First-principles data

SCAN predicts that monoclinic Al3 B4 Ga1 Ta4 (Cm) (remark: doubtful: it includes the strain energy of another functional's geometry) has a mixing energy relative to TaAlB and TaGaB in the Cmcm structure of -4.265 meV atom⁻¹.